Simulation summary

Nb2CP MAX phase by MACE-MPA-0 (machine-learned potential) -> mean atomic volume 13.7 A^3/atom
GaBNP [#156], +2.4% biaxial strain in the (0001) plane by PBEsol on HSE06 bands with spin–orbit coupling -> electron mobility (directional average, 300 K) 878.9 cm²/Vs, directionally averaged electron mobility in the plane of the applied strain at T = 300 K 784.5 cm²/Vs, 300 K electron mobility, perpendicular to the plane of strain 1068 cm²/Vs, Tr(μh)/3 at T = 300 K 173.7 cm²/Vs, average μh in the strain plane at 300 K 223.7 cm²/Vs, hole mobility perpendicular to the strained plane at 300 K 73.71 cm²/Vs